Calculated properties

Calculations on a complex of an interstitial H atom and As-site O (H_i–O_As) in zinc-blende gallium monoarsenide (charge +2, Cs symmetry, atom: the defect's H, with 1 O as neighbours) with DFT-r2SCAN yield a largest principal self-force constant with all other atoms frozen of 45.3 eV/Å², a second-largest eigenvalue of the single-atom Hessian (all other atoms frozen) of 3.49 eV/Å², a lowest eigenvalue of the single-atom Hessian (all other atoms frozen) of 0.86 eV/Å² and a harmonic zero-point energy difference (H minus D) of 87 meV.
With PBE0-D3(BJ)//ωB97X-D3(BJ), we obtain for the gas-phase ion-pair formation e⁻ + MoCl2(NCMe)2 → MoCl(NCMe)2⁺ (rearranged) + Cl⁻ + e⁻ (NCMe: acetonitrile) (remark: not checked against measurements) a thermochemical threshold Eth(0 K) of 6.08 eV.